Calculated properties

formula, symmetry, functional, mean free path of electrons at 300 K in r2SCAN [nm]
TcTaSi, P-62m, "phonons alone in r2SCAN, at 300 K", 1.9